We ran GGA-PBEsol on BaIn5 (space group P6/mmm) and found that its logarithmic average phonon frequency ω_log is 6.1 meV, its clean-limit London penetration depth is 52 nm, its clean-limit coherence length is 140 nm, its relative spread of the superconducting gap Δk across the Fermi surface is 25 % and its product λ⟨ω²⟩ of EPC constant and mean square phonon frequency is 58 meV².